formula & symmetry & method & average Ga-site bond length (6 nearest neighbors) [angstrom] \\
\hline
ordered In$_{0.5}$Ga$_{0.5}$Cl$_{3}$ & C2 & HSE06+D3 & 2.376 \\